{"compound": "AsCsSe₂", "space_group": "Pbca, no. 61", "system": "point defect Vac_Se, site 8c at 0.14 0.03 0.42", "method": "r2SCAN+rVV10 with HSE06 band edges", "remark": "further charges may be stable", "spectral width of the emission at room temperature (e⁻ capture, initial q = +1) [eV]": 0.28}